{"compound": "MnCoAs2 (100)", "space_group": "#31", "system": "film 3.4 angstroms in thickness", "method": "DFT (LDA)", "WF [eV]": 5.04}
{"compound": "Cu", "space_group": "#225", "system": "neutral interstitial H, 27-atom cell, μi = μi(pure element)", "method": "DFT-PBE", "remark": "doubtful: it includes the strain energy of another functional's geometry", "defect formation energy [eV]": 0.43}
{"compound": "Ga2Li2S3O", "space_group": "#7", "method": "DFT-PBEsol", "ρ [g/cc]": 3.211, "mean nearest-neighbour (NN) spacing [angstrom]": 2.049, "a [angstrom]": 5.821, "b lattice parameter [angstrom]": 6.370, "cell length c [angstrom]": 9.232, "lattice angle β of the conventional cell [°]": 126.7}
{"compound": "SnCs2Cl3I3", "space_group": "#42", "method": "DFT-HSE06", "calculated electronic band gap [eV]": 1.70}
{"compound": "AlMg (10-10)", "space_group": "#166", "system": "film 6.1 angstroms in thickness", "method": "DFT-PBE", "remark": "doubtful", "DOS within ~0.2 eV of EF [states/eV per atom]": 0.548}
{"compound": "ordered SbGaSe2Te0.5S0.5", "space_group": "#6", "method": "DFT (LDA)", "remark": "doubtful: it includes the strain energy of another functional's geometry", "mixing enthalpy with respect to Pm SbGaSe2Te and Pm SbGaSe2S [meV atom⁻¹]": 5.337}
{"compound": "ZnBeO2 (110)", "space_group": "#122", "system": "film 6.1 angstroms in thickness", "method": "DFT-PBEsol", "remark": "doubtful: it includes the strain energy of another functional's geometry", "surface formation energy [J/m2]": 1.55}
{"compound": "Pt2PdCs2S4", "space_group": "#12", "method": "DFT-PBEsol", "transverse sound velocity vt of the polycrystalline aggregate [km s⁻¹]": 1.261, "θD from elastic constants [K]": 141.3}